Hf2N2Se in Immm by GGA-PBEsol => formation enthalpy -1.75 eV atom⁻¹